First-principles data

Compound & Case & Functional & Remark & Hydrogen/deuterium rate ratio of the forward reaction at 125 °C & Hydrogen/deuterium rate ratio of the forward reaction at 400 °C & Factor by which the reverse reaction is faster with hydrogen than with deuterium at 125 °C & Factor by which the reverse reaction is faster with hydrogen than with deuterium at 400 °C \\
\hline
O vacancy near the interface of SiO$_2$ on the polar faces of 4H-SiC & 2.6 Å into the amorphous SiO2 from interface 2, the C face, (000-1), of 4H-SiC against SiO2, total charge 0, reaction: Si-Si + H2 → Si-H + H-Si & r2SCAN + harmonic transition-state theory & one path at one site in one model; only H's modes are counted; no tunnelling; not checked against measurements & 1.8 & 2.0 & 3.1 & 2.1 \\